Si₅C₃Ge₂ in #119 | GGA-PBEsol | a-axis lattice constant: 3.308 Å | cell parameter along the c axis: 25.16 Å | mass density: 3.880 g/cm3 | average nearest-neighbor distance ⟨dNN⟩: 2.013 Å | smallest first-neighbour distance of carbon: 1.928 Å | longest C–neighbour distance in the first coordination sphere: 1.947 Å
InScN₂ in #156, +2% uniaxial strain along [1-100] | GGA-PBEsol | a-axis lattice constant: 3.584 Å | cell parameter along the c axis: 5.405 Å | mass density: 5.255 g/cm3 | average nearest-neighbor distance ⟨dNN⟩: 2.113 Å | smallest first-neighbour distance of nitrogen: 2.095 Å | longest N–neighbour distance in the first coordination sphere: 2.182 Å
Ba₂SnTiO₆ in #123, at 4 GPa | GGA-PBE | a-axis lattice constant: 4.084 Å | cell parameter along the c axis: 8.129 Å | mass density: 6.581 g/cm3 | average nearest-neighbor distance ⟨dNN⟩: 2.175 Å | smallest first-neighbour distance of oxygen: 1.955 Å | longest O–neighbour distance in the first coordination sphere: 2.109 Å
LaYSc₂O₆ in #164 | r²SCAN | a-axis lattice constant: 3.665 Å | cell parameter along the c axis: 12.32 Å | mass density: 4.793 g/cm3 | average nearest-neighbor distance ⟨dNN⟩: 2.118 Å | smallest first-neighbour distance of yttrium: 2.320 Å | longest Y–neighbour distance in the first coordination sphere: 2.320 Å